First-principles data

## CdI2-type SiS2, nanosheet, 2 monolayers
rVV10 results
remark: doubtful: two programs disagree under rVV10
hole mass (harmonic mean over directions): 0.361 m_e

## Sr4Ta3NbO14 (Amm2)
r2SCAN results
remark: doubtful
hole mass (harmonic mean over directions): 2.151 m_e

## HfTiSnSe3S3 (Cm)
r²SCAN+D3(BJ) results
hole mass (harmonic mean over directions): 0.410 m_e
energy of mixing from HfTiSnS6 and HfTiSnSe6 in the Cm structure: 14.96 meV/atom

## HfTeSe4 (C2/m), nanosheet, 1L
r²SCAN+D3(BJ) results
hole mass (harmonic mean over directions): 0.277 m_e

## CsClF (I4/mmm)
LDA results
remark: doubtful
hole mass (harmonic mean over directions): 4.767 m_e

## NaLi5O6 (R32)
HSE06 results
hole mass (harmonic mean over directions): 1.974 m_e

## SrAgSbSe3 (P2_1/m)
HSE06 results
hole mass (harmonic mean over directions): 1.300 m_e
highest zone-centre vibration of the computed cell: 186.4 cm⁻¹

## LuSc2CuO6 (P-1)
r2SCAN results
remark: doubtful
hole mass (harmonic mean over directions): 1.334 m_e

## Li4Si2TeSe4S (Cm)
AK13 results
hole mass (harmonic mean over directions): 1.720 m_e

## In2Sb4Te9 (Cm)
r²SCAN+D4 results
remark: doubtful: the gap is so narrow that the bands may be inverted
hole mass (harmonic mean over directions): 0.307 m_e

## LiFeHfTiO6 (R3)
r2SCAN results
remark: doubtful
hole mass (harmonic mean over directions): 3.780 m_e

## K2In2AsP (P-1)
LDA results
hole mass (harmonic mean over directions): 0.785 m_e

## BiSbSeTe2 (R3m), nanosheet, 1L
PBEsol+D3(BJ) results
hole mass (harmonic mean over directions): 0.379 m_e

## Ga2NbPO8 (P-4)
r2SCAN results
remark: doubtful
hole mass (harmonic mean over directions): 5.305 m_e

## Be2Zn2Te3S (Cm)
mTASK results
hole mass (harmonic mean over directions): 0.302 m_e

## Hg3Mg6Se4S2Te3 (Cm)
r2SCAN results
hole mass (harmonic mean over directions): 0.250 m_e
energy of mixing from HgMg2Se2Te and HgMg2S2Te in the P3m1 structure: 0.062 meV/atom

## MgAg2GeSe4 (C2)
HSE06 results
hole mass (harmonic mean over directions): 0.424 m_e
median energy of the optical transitions: 5.667 eV

## Rb2KNb3O9 (P3m1)
r2SCAN results
remark: doubtful
hole mass (harmonic mean over directions): 1.736 m_e

## Fr2AsOF5 (I4mm)
SCAN results
remark: doubtful
hole mass (harmonic mean over directions): 3.160 m_e

## InAlS2Se (Cmc2_1)
r²SCAN+D3(BJ) results
hole mass (harmonic mean over directions): 0.839 m_e

## Cd2GeSiP4 (I-4)
LDA results
hole mass (harmonic mean over directions): 0.251 m_e
shear modulus (Hill average): 41.46 GPa
Young's modulus (Hill average): 107.0 GPa
elastic constant C11: 127.5 GPa
elastic constant C12: 64.52 GPa
elastic constant C13: 67.80 GPa

## BeZnS2 (Pmn21)
r2SCAN results
remark: doubtful
hole mass (harmonic mean over directions): 0.733 m_e

## ordered SnTe0.625S0.375 (Cm)
rev-vdW-DF2 results
hole mass (harmonic mean over directions): 0.319 m_e
energy of mixing from SnS and SnTe in the Pnma structure: 33.34 meV/atom

## RbGa2F7 (Cmmm)
r2SCAN results
remark: doubtful
hole mass (harmonic mean over directions): 3.872 m_e

## ordered W0.5Mo0.5Te2 (Cmm2), nanosheet, 3 monolayers
r2SCAN results
remark: doubtful
hole mass (harmonic mean over directions): 0.491 m_e

## Mg2CdZnO4 (I-42m)
PBEsol results
hole mass (harmonic mean over directions): 0.693 m_e
shear modulus (Hill average): 35.18 GPa
Young's modulus (Hill average): 96.20 GPa
elastic constant C11: 148.5 GPa
elastic constant C12: 110.5 GPa

## CaP4 (P2_1/c)
LDA results
hole mass (harmonic mean over directions): 0.519 m_e

## BeZnTeSe (Pmc21)
PBEsol+D3(BJ) results
hole mass (harmonic mean over directions): 0.372 m_e

## GeC (Cmc2_1)
r2SCAN results
hole mass (harmonic mean over directions): 0.382 m_e

## 2H-SnS2 (P-3m1), sheet, 5 layers
r²SCAN+D3(BJ) results
hole mass (harmonic mean over directions): 2.679 m_e

## Na2Li2HfO4 (C2/m)
r2SCAN results
remark: doubtful
hole mass (harmonic mean over directions): 1.434 m_e

## Ca2HgI4 (R-3m), nanosheet, 1L
rVV10 results
remark: doubtful
hole mass (harmonic mean over directions): 4.748 m_e